Computed values

Within PET-OMat-S (machine-learned potential), Sn2GePb [I212121] is found to have a lowest zone-center optical phonon frequency (negative if imaginary) of 26.51 cm⁻¹.
Within PET-MAD-S 1.6 (machine-learned potential), Al3Ga3Ag2 [P-4m2] is found to have a lowest zone-center optical phonon frequency (negative if imaginary) of 29.85 cm⁻¹.